1. RuCl4 adsorbed on Ru(0001) precovered with 11.8 Si per nm², 1.02 nm² cell: RPBE//rev-vdW-DF2 (remark: the same calculation in rev-vdW-DF2 missed its lab check on clean surfaces; it may split as it lands; the layer has a lower arrangement that the search missed) adsorption energy (negative if bound) -3.71 eV, change in adsorption energy from the clean surface (positive if weaker) 0.19 eV